Simulation summary

With r2SCAN+rVV10, we obtain for the band of the O-H stretch of hydrogen-bonded OH bonded to Si (the lower in wavenumber of 2 such; one mode per cell) at the reacting site after the step O-H* + SiMe3(OEt) → O-SiMe2(OEt)* + CH4 on α-cristobalite SiO2(101) with a single-silanol density of 4.9 nm⁻² (in-plane cell area of 1.6 nm²) (remark: not checked against measurements; the product may have lower forms) an IR intensity per cell from the dynamic dipole normal to the surface of 180 km/mol.